Compound  System  Theory  Remark  Fragmentation energy at 0 K [eV]
the gas-phase dissociation V(O)Me2⁺ → V(O)Me + CH3⁺  -  ωB97M-V//ωB97X-D3(BJ)  not checked against measurements  4.02
RuF₂⁺ formation from gaseous RuF₂Cl⁺ by neutral loss of Cl  -  ωB97M-V//ωB97X-D3(BJ)  not checked against measurements; a ground state's spin is unsure  2.26
gas-phase dissociation GaMe(SH)⁺ → Ga(SH) + CH3⁺  -  ωB97M-V//ωB97X-D3(BJ)  not checked against measurements  4.27
gas-phase dissociation InCl3(thf)⁺ → InCl3⁺ + THF  thf: tetrahydrofuran  ωB97M-V//ωB97X-D3(BJ)  not checked against measurements  2.25
anion dissociation (AsFBr₂⁻ → AsBr₂⁻ + F, gas phase)  -  ωB97M-V//ωB97X-D3(BJ)  not checked against measurements; a ground state's spin is unsure  4.35
gas-phase dissociation SeHEt⁺ → SeH⁺ + C2H5  -  ωB97M-V//ωB97X-D3(BJ)  not checked against measurements  3.62
NO elimination from gaseous Fe(CO)(NO)₂⁺ yielding Fe(CO)(NO)⁺  -  ωB97M-V//ωB97X-D3(BJ)  not checked against measurements; spin-contaminated; a ground state's spin is unsure  1.21
gas-phase dissociation Ti(NMe2)2(OH)2⁻ → Ti(NMe2)(OH)2⁻ + NMe2  -  ωB97M-V//ωB97X-D3(BJ)  not checked against measurements; a ground state's spin is unsure  3.34
FeBr⁻ → Br⁻ + Fe (gas phase)  -  ωB97M-V//ωB97X-D3(BJ)  not checked against measurements  1.25
the gas-phase dissociation MoO(Me-amd)2⁻ → MoO(Me-amd)⁻ + Me-amd  Me-amd: N,N'-dimethylacetamidinato  ωB97M-V//ωB97X-D3(BJ)  not checked against measurements; a ground state's spin is unsure; the ion is at best metastable; a dipole-bound anion wouldn't show in this basis  3.70
the gas-phase dissociation SiMe2(iPr)⁻ → SiMe(iPr)⁻ + CH3  -  ωB97M-V//ωB97X-D3(BJ)  not checked against measurements  3.20
Cd⁺ production from gas-phase CdI⁺ by loss of atomic iodine  -  ωB97M-V//ωB97X-D3(BJ)  not checked against measurements  1.75
gas-phase dissociation EtOH⁺ → CH2CH2OH⁺ (rearranged) + H  parent molecule: ethanol  ωB97M-V//ωB97X-D3(BJ)  not checked against measurements  0.42
the gas-phase dissociation PdF3⁻ → PdF2 + F⁻  -  ωB97M-V//ωB97X-D3(BJ)  not checked against measurements; a ground state's spin is unsure  3.20
gas-phase dissociation AlCl(OH2)⁻ (in loosely held pieces) → Al(OH2)⁻ (rearranged) + Cl  -  ωB97M-V//ωB97X-D3(BJ)  not checked against measurements  2.57
the gas-phase dissociation ZnCl(iPr-amd)⁺ → Zn(iPr-amd)⁺ + Cl  iPr-amd: N,N'-diisopropylacetamidinato  ωB97M-V//ωB97X-D3(BJ)  not checked against measurements  3.49
gas-phase dissociation BCl2(StBu)⁺ → BCl2⁺ + StBu  -  ωB97M-V//ωB97X-D3(BJ)  not checked against measurements  2.56
the gas-phase dissociation BBr2(SH)⁻ → BBr(SH)⁻ + Br  -  ωB97M-V//ωB97X-D3(BJ)  not checked against measurements  3.34
gas-phase dissociation ZnEt(NHtBu)⁻ → ZnEt + NHtBu⁻  -  ωB97M-V//ωB97X-D3(BJ)  not checked against measurements; the ion is at best metastable  2.25
B(OH)⁺ formation from gaseous BO(OH)⁺ by neutral loss of O  -  ωB97M-V//ωB97X-D3(BJ)  not checked against measurements  5.52
gas-phase dissociation SiMe2(OSiMe3)2⁺ → (CH3)2SiOSi(CH3)2OSi(CH3)3 + CH3⁺  parent molecule: octamethyltrisiloxane  ωB97M-V//ωB97X-D3(BJ)  not checked against measurements  4.91
gas-phase dissociation GeMe3(OMe)⁺ → GeMe2(OMe) + CH3⁺  -  ωB97M-V//ωB97X-D3(BJ)  not checked against measurements  4.27
gas-phase dissociation GeCl2(OtBu)⁺ → GeCl2⁺ + OtBu  -  ωB97M-V//ωB97X-D3(BJ)  not checked against measurements; the ion is at best metastable  4.12
gas-phase dissociation SiI(OMe)⁺ → Si(OMe)⁺ + I  -  ωB97M-V//ωB97X-D3(BJ)  not checked against measurements  0.45
gas-phase dissociation chd⁺ → C6H7 (SMILES [CH]1C=CC=CC1) + H⁺  parent molecule: 1,3-cyclohexadiene  ωB97M-V//ωB97X-D3(BJ)  not checked against measurements  8.68
gas-phase dissociation Zr(OMe)4(CO)⁻ → Zr(OMe)3(CO) + OCH3⁻  -  ωB97M-V//ωB97X-D3(BJ)  not checked against measurements  3.30
PH₃ elimination from gaseous GeCl₂(PH₃)⁺ yielding GeCl₂⁺  -  ωB97M-V//ωB97X-D3(BJ)  not checked against measurements  1.81
the gas-phase dissociation InCl2(AsH3)⁻ → InCl2⁻ + AsH3  -  ωB97M-V//ωB97X-D3(BJ)  not checked against measurements  0.19
gas-phase dissociation n-C4F9⁺ → C2F5⁺ + C2F4  parent molecule: nonafluorobutyl radical  ωB97M-V//ωB97X-D3(BJ)  not checked against measurements  1.86
unimolecular decomposition RhH(PF₃)₂⁻ → H⁻ + Rh(PF₃)₂ in vacuum  -  ωB97M-V//ωB97X-D3(BJ)  not checked against measurements  3.72
gas-phase dissociation InMe(acac)⁻ → InMe⁻ + acac  acac: acetylacetonato  ωB97M-V//ωB97X-D3(BJ)  not checked against measurements  3.83
SCl⁻(g) → S⁻(g) + Cl(g)  -  ωB97M-V//ωB97X-D3(BJ)  not checked against measurements  3.36